Q: What does Boltzmann equation in r²SCAN+U give for CaV4O10 (P-1) (temperature: 300) (remark: without scattering by spins)?
A: The orientation-averaged phonon thermal conductivity at T = 300 K from r²SCAN+U Boltzmann transport calculations is 4.42 W/(m·K), the smallest eigenvalue of the κ_lat tensor (r2SCAN+U, T = 300 K) is 2.36 W/(m·K) and the maximum-to-minimum directional phonon thermal conductivity ratio at 300 K from r²SCAN+U is 2.54.

Q: What does Boltzmann equation in r²SCAN+U give for perovskite dysprosium chromite (temperature: 300, grain: 50) (remark: without scattering by spins)?
A: The orientation-averaged phonon thermal conductivity at T = 300 K from r²SCAN+U Boltzmann transport calculations is 9.77 W/(m·K), the lattice thermal conductivity along the least conductive direction at 300 K (BTE, r2SCAN+U) is 9.43 W/(m·K), the lattice thermal conductivity anisotropy κ_max/κ_min at 300 K (r2SCAN+U, BTE) is 1.09 and the average κ_lat (r2SCAN+U, 300 K, grain size 50 nm) is 4.2 W/(m·K).

Q: What does Boltzmann equation in r²SCAN+U give for In3VO6 (Ia-3) (temperature: 300) (remark: without scattering by spins)?
A: The orientation-averaged phonon thermal conductivity at T = 300 K from r²SCAN+U Boltzmann transport calculations is 2.06 W/(m·K), the lattice thermal conductivity along the least conductive direction at 300 K (BTE, r2SCAN+U) is 2.06 W/(m·K) and the lattice thermal conductivity anisotropy κ_max/κ_min at 300 K (r2SCAN+U, BTE) is 1.00.

Q: What does Boltzmann equation in r²SCAN+U give for Li2Fe3F8 (P4332) (temperature: 300, grain: 20) (remark: without scattering by spins)?
A: The orientation-averaged phonon thermal conductivity at T = 300 K from r²SCAN+U Boltzmann transport calculations is 2.87 W/(m·K), the lattice thermal conductivity along the least conductive direction at 300 K (BTE, r2SCAN+U) is 2.87 W/(m·K), the lattice thermal conductivity anisotropy κ_max/κ_min at 300 K (r2SCAN+U, BTE) is 1.00 and the average κ_lat (r2SCAN+U, 300 K, grain size 20 nm) is 1.53 W/(m·K).

As measured, NiFe2O4 (inverse spinel, Fd-3m) has a thermal conductivity of 3.8 W/(m K) (298 K, approximate value).
Q: What does Boltzmann equation in r²SCAN+U give for NFO (NiFe2O4) (P4122) (temperature: 300, grain: 20) (remark: without scattering by spins)?
A: The orientation-averaged phonon thermal conductivity at T = 300 K from r²SCAN+U Boltzmann transport calculations is 26.99 W/(m·K), the lattice thermal conductivity along the least conductive direction at 300 K (BTE, r2SCAN+U) is 26.32 W/(m·K), the lattice thermal conductivity anisotropy κ_max/κ_min at 300 K (r2SCAN+U, BTE) is 1.08 and the average κ_lat (r2SCAN+U, 300 K, grain size 20 nm) is 5.32 W/(m·K).